DFT results

Within HSE06, a Zr atom occupying a Hf lattice site next to a C atom occupying an O lattice site in baddeleyite-type hafnium dioxide (charge -1, spin 1/2, on the O site with 4 Hf at a mean 2.20 Å, about C1 symmetry, nucleus: O with 3 Hf at 2.04 to 2.15 Å, 2.92 Å from the atom with the most spin) (remark: this charge is never the stable one) is found to have a net p spin on the atom (in its PAW sphere) of 0.018 electrons.
A Si atom occupying an Al lattice site next to a Mg atom occupying an Al lattice site in theta-aluminium oxide (charge -1, spin 1/2, on the Al site with 4 O at a mean 1.77 Å and the Al site with 6 O at a mean 1.93 Å, about C1 symmetry, nucleus: O with 1 Si at 1.77 Å and 3 Al at 1.96 to 2.03 Å, 1.77 Å from the atom with the most spin) was studied in HSE06 (remark: this charge is never the stable one), where its net p spin on the atom (in its PAW sphere) equals 0.043 electrons.